When NdAuGa3 [I4mm, No. 107] is calculated with DFT (r2SCAN) (remark: 4f moments left out), the net magnetic moment μ is 0.00 μ_B/atom.
We ran the Boltzmann equation for a metal (on r²SCAN's electron-phonon coupling, with PBEsol's spin-orbit correction) on PdTeSe [P3m1, No. 156] and found that its r2SCAN electron mean free path at 300 K, including any spin-orbit correction is 6.4 nm, its ρ_ph(300 K) from r2SCAN with any SOC correction is 27.76 μΩ-cm, its line resistivity at 8 nm linewidth and 300 K (square cross-section, r2SCAN with any spin-orbit coupling correction) is 45.2 μΩ-cm, its electron Drude lifetime τ_D at T = 300 K from r2SCAN, with spin–orbit correction if any is 8.5 fs, its resistivity anisotropy ρ_max/ρ_min is 1.20 and its e-ph-limited resistivity at 300 K, minimised over current direction is 26.21 μΩ-cm.
When Mg6GaGe2 [P-62m] is calculated with r²SCAN+rVV10, the average volume per atom is 19.8 Å³ per atom.
We ran Boltzmann equation in the hybrid HSE06 on Sr3AlN3 [P6_3/m, No. 176] and found that its relative coherence contribution to the lattice thermal conductivity at 300 K (BTE, HSE06) is 4.77 %, its ratio of largest to smallest principal lattice thermal conductivity at 300 K from the phonon Boltzmann equation at the HSE06 level is 1.69, its HSE06 Boltzmann-transport lattice thermal conductivity κ_l along the poorest-conducting direction at 300 K is 3.89 W/m·K, its phonon ⟨Γ/ω⟩ at 300 K (HSE06, BTE) is 2.12 % and its directionally averaged HSE06 κ_L at 300 K is 4.8 W/m·K.
When a (151)-oriented surface of FeCo5 [Cmmm, No. 65] is calculated with DFT (r2SCAN), the workfunction is 4.67 eV.
When In4GeSe4 [Pa-3] is calculated with DFT (r2SCAN), the formation energy from the elements is -0.59 eV/atom.
When a (010)-oriented surface of Ba3HfTa4O15 [Pc, No. 7] is calculated with DFT (r2SCAN), the surface formation energy is 1.27 J/m2.
We ran r²SCAN+rVV10 on AgZn2InTe4 [I-42m, No. 121] and found that its net magnetic moment μ is 0.00 μ_B/atom.
We ran a learned potential on TiNiIr2 [P4/mmm, No. 123] (pair: Ir Ni) and found that its lowest two-atom swap energy from a machine-learned potential (MLIP-relaxed cells, no DFT relaxation) is 0.10 eV and its lowest alternative site-ordering energy with the crystal as zero, by MLIP on cells optimised with the MLIP and not DFT (smallest cells, or any cell when clearly below zero) is -5 meV per atom.
When ordered Sc0.25Ga0.75N [Cm, No. 8] is calculated with evGW0 from r²SCAN, the minimum direct band gap (evGW0) is 3.75 eV.
When CrSi2-type HfSn2 is calculated with DFT (r2SCAN), the modulus of rigidity is 63 GPa and the elastic modulus (E) is 157 GPa.
We ran r²SCAN+rVV10 on Th2Cu2Sn [Cmmm, No. 65] and found that its ρ_calc is 10.42 g/cm3, its decomposition energy ΔE_d (compound minus competing phases) is 1 meV per atom, its cohesive energy per atom is 5.28 eV/atom and its D(E_F) is 0.77 per eV per atom.